Formula, Symmetry, Case, Functional, Remark, Result
Sc3Ga2N5, -, "film with its surfaces parallel to the (001) planes, parent-cubic {110} orientation, thickness of about 8 Å, with replacement of the outermost nitrogen by antimony", HSE06, -, calculated band gap 0.00 eV
Ge2Si3C5, Imm2, -, r2SCAN, -, density of states within about 0.4 eV of the Fermi level 0.116 states/eV per atom
Ga2NAs, Pm, "P on the N site (P_{N}) (site 3 of 3), 1-in-6 replacement", HSE06, doubtful: it includes the strain energy of another functional's geometry, substitution energy -1.09 eV
CoGe2 (cobalt digermanide), C2/m, "(100) facet, slab thickness = 14.4 Å", PBEsol, -, density of states within about 0.2 eV of the Fermi level 0.536 states/eV per atom
VPt3S8, P-3m1, "Rh substituting for Pt (site 1 of 2), 1 in 9", r2SCAN+D3(BJ), -, density of states within about 0.4 eV of the Fermi level 0.337 states/eV per atom; spin polarisation near the Fermi level 52.60 %; net spin moment of the cell 3.371 μB; largest spin moment on one atom 1.373 μB
Ru2CoAl3, P4/nmm, "neutral Ru-on-Al antisite (8-fold site), 24-atom cell", r2SCAN, -, density of states within about 0.4 eV of the Fermi level 0.494 states/eV per atom; spin polarisation near the Fermi level 1.11 %; largest spin moment on one atom 1.328 μB
post-perovskite magnesium metagermanate, -, "Mo on the Ge site (Mo_{Ge}), 1-in-6 replacement", r2SCAN, "doubtful: differences from other cells or methods may come from unequal k-meshes, smearings or other settings", largest spin moment on one atom 1.209 μB
W4Rh5Zn, P4/mmm, "(110) surface, 7.8 Å film", HSE06, doubtful: it includes the strain energy of another functional's geometry, surface energy 3.08 J/m²
In4Ga3As7, P1, -, r2SCAN+rVV10, -, calculated widest gap near the Fermi level 0.247 eV; calculated gap between filled and empty levels 0.247 eV
Ti2Nb3Ru5, C2/m, -, r2SCAN, -, formation energy -0.49 eV per atom
BaMgS2, -, "(001) film, about 9 Å thick (on the ordered crystal's own axes), with Ca for the outermost Ba", HSE06, -, calculated smallest direct gap 3.205 eV
Au5Ag2In6Sb2, P1, "Pb on the In site (Pb_{In}) (site 4 of 6), 1-in-12 replacement", WC, -, density of states within about 0.4 eV of the Fermi level 0.328 states/eV per atom